With HSE06, we obtain for Cu2SrSiS4 in I-42m (+2.4% (001) biaxial strain) (remark: without LO-TO splitting) a top zone-centre optical mode of 522 1/cm.

Calculations on TiSrLi2O4 in I-42m (in the Li2BaTiO4 lattice) with PBEsol+D3(BJ) (remark: without LO-TO splitting) yield a top zone-centre optical mode of 700 1/cm.